First-principles data

a-Co90B10 by r2SCAN (remark: a learned potential made the glass; some cells are partly ordered) => harmonic vibrational heat capacity per unit mass at 500 K 0.442 J/g·K, harmonic vibrational heat capacity per unit mass at 600 K 0.447 J/g·K
amorphous Hf52Sc48 oxynitride with 29% N by r2SCAN+rVV10 (remark: a learned potential made the glass) => harmonic vibrational heat capacity per unit mass at 500 K 0.409 J/g·K, harmonic vibrational heat capacity per unit mass at 600 K 0.423 J/g·K